Computed values

Calculations on the band of the Si-O stretch of OH bonded to Si (mixed with the bend of OH bonded to Si; one mode per cell) at the reacting site after the step O-HfCl3* + H2O → O-HfCl2(OH)* + HCl (earlier: HfCl4 binds at O-H and loses Cl as HCl) on hydroxylated (101) face of α-cristobalite SiO2 with 4.9 OH nm⁻² present as single silanols (1.6 nm² per periodic cell) with r2SCAN+rVV10 (remark: not checked against measurements; the product may have lower forms) yield an IR intensity per cell with the field normal to the surface of 59 km/mol.

With r²SCAN, we obtain for an O atom (bonded to 3 In and 1 Ga; 2.60 Å from the defect) at interstitial H (charge -1; as H on metal; nearest metals Ga at 1.7 Å, Ga at 1.8 Å, Ga at 2.5 Å, In at 2.8 Å and Ga at 3.2 Å) in melt-quenched amorphous InGaZnO4 (quench rate 270 K/ps) (remark: such values missed their lab check; a learned potential made the glass; usually not the lowest form at this charge; includes a lasting rearrangement of the glass) a C_Q (e²qQ/h) of ¹⁷O of -2.52 MHz and an electric-field-gradient (EFG) asymmetry η of 0.81.